compound  system  method  remark  reaction energy (each species adsorbed separately) [eV]
reaction Al(N(CH3)2)2(dmap)* → Al(N(CH3)2)2* + dmap* on Al-terminated NiAl(100)  dmap: 1-dimethylamino-2-propoxide  RPBE//rev-vdW-DF2  this method puts whole depositions too far uphill  -0.41
Si2Cl6(a) → 2 SiCl3(a) over the Co/Si-terminated CoSi2(110) facet  -  optB88-vdW//rev-vdW-DF2  not checked against measurements  -1.42